{"compound": "bare β-Mo2N(001)", "system": "recoil ejection of Mo from the surface, kick along the outward normal to the Mo atom, which has 2 Mo-N bonds to the surface and lies 0.43 Å below the highest atom, 1.44 nm² cell at 0 K, one trajectory after a recoil of 7.835 eV", "method": "r2SCAN molecular dynamics", "height gained by the molybdenum atom after 14.6 fs [Å]": 0.56, "height gained by the molybdenum atom after 27.37 fs [Å]": 1.01, "height gained by the molybdenum atom after 44.12 fs [Å]": 1.52, "height gained by the molybdenum atom after 63.76 fs [Å]": 2.01, "height gained by the molybdenum atom after 89.03 fs [Å]": 2.50, "height gained by the molybdenum atom after 122.71 fs [Å]": 3.03}